Simulation summary

Crystal, Space group, Case, Functional, Remark, Result
Sc3FeIn3Ge2(10-10), No. 189, 18.3 Å film, GGA-PBEsol, -, E_surf 1.19 J m⁻²
alpha-Sr2CrO4, I4/mmm, "(001) surface, 18.8 Å film", DFT-LDA, -, magnetic moment per atom 0.26 μ_B/atom
InGaAl2P4(100), No. 121, 8.4 Å film, optB88-vdW, -, calculated Eg (direct) 1.065 eV
Ag2SnSe3, Imm2, "(010) surface, 18.9 Å film", r²SCAN, -, density of states N(E) averaged over approximately EF ± 0.2 eV 0.047 states/eV per atom
TiHf2NbO8, No. 65, -, GGA-PBEsol, -, density of states N(E) averaged over approximately EF ± 0.4 eV 0.444 states/eV per atom; spin polarization around the Fermi energy 38.59 %; VRH shear modulus G 96.88 GPa; Young's modulus (Voigt–Reuss–Hill average) 253.2 GPa; largest local spin magnetic moment μ_spin 0.357 μ_B; VRH Poisson's ratio 0.307
SrCu, P63/mmc, "Zn substituting for Cu (site 2 of 2), 1 in 16", rev-vdW-DF2, doubtful, density of states N(E) averaged over approximately EF ± 0.4 eV 0.623 states/eV per atom
Ca2RhZn3(10-10), No. 194, 4.6 Å film, DFT-LDA, doubtful: it includes the strain energy of another functional's geometry, E_surf 1.28 J m⁻²
Zr5Sb3As, No. 193, "Bi replacing Sb (Bi_Sb), 1 in 12", rev-vdW-DF2, -, density of states N(E) averaged over approximately EF ± 0.4 eV 0.579 states/eV per atom
SrNi4In2(101), No. 140, 8.3 Å film, r²SCAN, -, density of states N(E) averaged over approximately EF ± 0.2 eV 0.797 states/eV per atom
ZnSiO3, Pnma, -, MACE-MPA-0 (machine-learned potential), -, VRH shear modulus G 127.8 GPa; Young's modulus (Voigt–Reuss–Hill average) 324.3 GPa; maximum zone-centre vibrational frequency of the computational cell 802.7 1/cm; VRH Poisson's ratio 0.268; longitudinal sound velocity vl (polycrystalline) 8.597 km/s; shear sound speed (polycrystalline) 4.837 km/s
CoAl6Ge2, P31m, "neutral Al-on-Ge antisite, 27-atom cell, from the pure elements", vdW-DF2, doubtful: it includes the strain energy of another functional's geometry, defect formation energy -0.39 eV
Cu2GeS2Se(010), No. 44, 22.4 Å film, HISS, -, calculated bandgap energy 1.13 eV